- GaBrI2 [P-1, triclinic], at p = 8 GPa: HSE06+D3 min. optical phonon freq. at Γ (imag. as negative) 44.73 cm-1